First-principles data

reaction MoO2Cl2(g) + 5/3 BH3(g) → Mo(s) + 2/3 BCl3(g) + BH2OH(g) + H2O(g) by ωB97M-V with measured sublimation enthalpies (remark: this method missed its lab check) => reaction enthalpy at 298 K -4.13 eV
reaction Mo((CH3)3CN)2(N(CH3)2)2(g) + 3 SiH2I2(g) → MoSi2(s) + 2 (CH3)3CNH2(g) + 2 CH3NCH2(g) + SiI2(g) + 4 HI(g) by ωB97M(2) with measured sublimation enthalpies and rev-vdW-DF2's formation energy of the solid (remark: the same calculation in ωB97M-V missed its lab check) => reaction enthalpy at 298 K 2.53 eV
reaction WH2Cp2(g) + 4/3 (CH3)2NNH2(g) → W(s) + 2 cyclo[CH2CH2CH2CHCH](g) + 4/3 CH3NCH2(g) + 2/3 N2(g) by CCSD(T) with measured sublimation enthalpies => reaction enthalpy at 298 K -2.15 eV
the reaction NiCp2(g) + 10 O2(g) → Ni(s) + 10 CO2(g) + 5 H2(g) by ωB97M(2) with measured sublimation enthalpies (remark: the same calculation in ωB97M-V missed its lab check) => reaction enthalpy at 298 K -42.70 eV
W(CO)6(g) + 4 SiH3Cl(g) → WSi2(s) + 2 SiCl2(g) + 6 CO(g) + 6 H2(g) by CCSD(T) with measured sublimation enthalpies and rev-vdW-DF2's formation energy of the solid => reaction enthalpy at 298 K 4.14 eV
reaction Cu(acac)2(g) + 4 AlCl3(g) → Cu(s) + 4 AlCl(g) + 3 C2H2(g) + 4 CO(g) + 8 HCl(g), acac: acetylacetonate by ωB97M-V with measured sublimation enthalpies (remark: this method missed its lab check) => reaction enthalpy at 298 K 24.12 eV
reaction 5 Mo(N(CH3)2)4(g) + Si3H8(g) → Mo5Si3(s) + 14 HN(CH3)2(g) + 6 CH3NCH2(g) by ωB97M-V with measured sublimation enthalpies and rev-vdW-DF2's formation energy of the solid (remark: this method missed its lab check) => reaction enthalpy at 298 K -9.58 eV
the reaction Ir(CH2CHCHCH2)Cp(g) + 1/2 CH3CH(CH3)OH(g) → Ir(s) + CpH(g) + CH2CHCHCH2(g) + 1/2 CH3C(CH3)O(g) by CCSD(T) with measured sublimation enthalpies => reaction enthalpy at 298 K 0.26 eV